Computed values

* dried amorphous SiO2 substrate with exposed, strained silicon sites and 1.4 × 10¹⁴ free OH groups per cm², C atom (bonded to 2 H, C and N; one of 2 alike) of intact adsorbed SiMe3(NEt2), areal coverage of 0.69 per square nanometer: HSE06 ΔSCF on r²SCAN+rVV10 geometries (remark: its lab check passed, but had no case like this; one small patch, and a learned potential made the glass; the surface is metastable, as it has a lower form) C 1s XPS peak position on a binding-energy scale zeroed at the adsorbate-free surface's vacuum level and calibrated with one measured line 291.88 eV
* Ru(0001) with a quarter monolayer of atomic oxygen adsorbed at hcp hollows in a (2×2) arrangement, C atom (in C3H7ClSi; bonded to 3 H and C) of reacted Si(nPr)Cl3 (split into C3H7ClSi (on O and Ru) and 2 × Cl (on Ru)), areal coverage of 0.99 per square nanometer: PBEsol ΔSCF on r²SCAN+rVV10 geometries (remark: its lab check passed, but had no case like this; other products may be lower; the hole is probably overscreened in this small cell; a charge-transfer final state, so the main line may lie higher) binding energy Eb of the carbon 1s level with respect to the Fermi energy after calibration to one experimental line 284.74 eV